First-principles data

(110) Co3Al2Si surface [P4/mmm], t_film = 7.9 Å
functional: HISS
remark: doubtful: the result may owe much to the strain of another method's geometry
work function Φ: 4.5 eV